When Si on Se's site in free-standing monolayer 2H-MoSe2 is calculated with r²SCAN+rVV10 (remark: a lower bound, as the guest's own compounds aren't counted; not checked against measurements), the formation energy at q = 0 under molybdenum-rich conditions with diamond-cubic silicon as the Si source is 1.90 eV and the formation energy at q = 0 under selenium-rich conditions with diamond-cubic silicon as the Si source is 2.92 eV.
We ran r²SCAN+rVV10 on Hf_Se defect in a free-standing 2H-WSe2 monolayer (remark: not checked against measurements) and found that its formation energy when neutral (from hcp Hf and solid Se) is 3.06 eV.
When Pb on B's site in free-standing monolayer h-BN is calculated with hybrid DFT (HSE06) (remark: depends on the cell's size; not checked against measurements), the formation energy when neutral (from fcc Pb and α-B) is 7.22 eV.
When F on Se's site in free-standing monolayer PdSe2 (pentagonal) is calculated with hybrid DFT (HSE06) (remark: a hybrid suits the metal reservoir poorly; not checked against measurements), the zero-charge defect formation energy, reservoirs F2 gas and elemental solid Se is -0.46 eV.